Formula & Space group & Case & Functional & Remark & Result \\
\hline
Sn$_2$Ge$_5$S$_7$ & R-3m & - & TASK & - & calculated E$_g$ 0.0 eV \\
KS & P6$_3$/mmc & optimized from the NiAs prototype & rSCAN & doubtful: it includes the strain energy of another functional's geometry & total-energy difference E − E_P-62m 616.3 meV atom⁻¹ \\
CoPtAl2 & P21 & +1.5% uniaxial strain along [100] & DFT-HSE06 & - & density of electronic states g(E) within roughly 0.2 eV on either side of the Fermi level 0.167 states/eV per atom; degree of spin polarisation around E$_F$ -41.52 %; maximum atom-resolved spin moment 1.540 μ_B \\
ScY6GaN8 & P3m1 & - & DFT-r2SCAN & - & directionally averaged hole effective mass (harmonic mean) 0.349 mₑ; median photon energy of the optical transitions 5.864 eV \\